r2SCAN predicts that SrCoSb2S5 (P-1) has a mean atomic volume of 24.8 Å^3/atom.

r2SCAN predicts that PdNi3Cr3 (Cm, monoclinic) has a mean atomic volume of 12.4 Å^3/atom.

vdW-DF3-opt2 gives Sb2Te2S (R-3m, rhombohedral) a mean atomic volume of 29.6 Å^3/atom.

r2SCAN gives TaF (tantalum monofluoride) (R-3m, rhombohedral) a mean atomic volume of 14.4 Å^3/atom.

r2SCAN predicts that AlInAg2O4 (Pc, monoclinic) has a mean atomic volume of 14.4 Å^3/atom.

r2SCAN predicts that NiMgH4 (I4/mcm, tetragonal) has a mean atomic volume of 7.6 Å^3/atom.

r2SCAN+U gives CrNaF6 (R-3, rhombohedral) a mean atomic volume of 13.6 Å^3/atom.

r2SCAN gives AuCu2Ge (Cmmm, orthorhombic) a mean atomic volume of 15.7 Å^3/atom.

r2SCAN predicts that Sn3Si3Bi (P3, trigonal) has a mean atomic volume of 29.5 Å^3/atom.

r2SCAN+rVV10 predicts that BiOS (P-1) has a mean atomic volume of 19.8 Å^3/atom.

r2SCAN+rVV10 predicts that CdAlGeAs3 (C2) has a mean atomic volume of 24.1 Å^3/atom.

r2SCAN+U gives Li2Zn6FeGaO14C2 (Pc, monoclinic) a mean atomic volume of 11.1 Å^3/atom.

r2SCAN predicts that Mn5NiSi6 (P21) has a mean atomic volume of 11.6 Å^3/atom.

r2SCAN predicts that ordered Ta0.6Nb0.4Ir3 (R-3m, rhombohedral) has a mean atomic volume of 14.8 Å^3/atom.

r2SCAN+rVV10 predicts that Te2S3 (P21) has a mean atomic volume of 29.9 Å^3/atom.

r2SCAN gives Ba2LuO5 (C2/m, monoclinic) a mean atomic volume of 16.3 Å^3/atom.

r2SCAN predicts that CuScSiS4 (I-4) has a mean atomic volume of 22.1 Å^3/atom.

r2SCAN gives Au4Ag2Ra (Pnma, orthorhombic) a mean atomic volume of 22.1 Å^3/atom.

r2SCAN+U gives CuF (copper(I) fluoride) (P3_121, trigonal) a mean atomic volume of 12.2 Å^3/atom.

r2SCAN gives Ta2Zr5La3 (P2_1/m, monoclinic) a mean atomic volume of 26.6 Å^3/atom.

r2SCAN predicts that CoWNb2B3 (Cmcm, orthorhombic) has a mean atomic volume of 10.8 Å^3/atom.

r2SCAN+rVV10 gives NiZn3S5 (Pmn2_1, orthorhombic) a mean atomic volume of 18.1 Å^3/atom.

r2SCAN+U gives CoWO6C (P2_1/c, monoclinic) a mean atomic volume of 10.7 Å^3/atom.

B3LYP gives GeWO4 (Pnna) a mean atomic volume of 13.8 Å^3/atom.